Simulation summary

Co₃La₃Sb(0001) surface in P6₃/m, no. 176, film 6.4 angstroms in thickness by GGA-PBEsol -> mean distance to the nearest neighbour 2.338 Å, distance between the film's outermost nuclei 4.385 Å, shortest distance between two atoms 2.091 Å
HfSeTe(1 0 0) surface in F4̄3m, no. 216, film 9.7 angstroms in thickness by HSE (remark: doubtful: it includes the strain energy of another functional's geometry) -> surface energy 0.70 J/m²
Al₅Ni₂, slab model of the (001) surface, around 10 Å in thickness by LDA -> density of states within about 0.2 eV of the Fermi level 0.393 states/eV per atom
InIrMg₂O₆ in R3, no. 146, Ir-site Fe, 1-in-4 replacement by r2SCAN+rVV10 (remark: not the ground state) -> substitution energy -1.54 eV
LaNiPt₄ in P6/mmm, no. 191 by WC -> energy of formation -0.69 eV per atom
V2MoSi2 in P4/mbm by LDA (remark: doubtful: it includes the strain energy of another functional's geometry) -> energy of formation -0.46 eV per atom
C₂Cr₃(0001) surface in R3̄c, no. 167, film 9.1 angstroms in thickness by GGA-PBEsol -> surface energy 3.27 J/m²
Ga₂Ni₄SrY₂ in C2/m, no. 12 by LDA -> density of states within about 0.2 eV of the Fermi level 0.625 states/eV per atom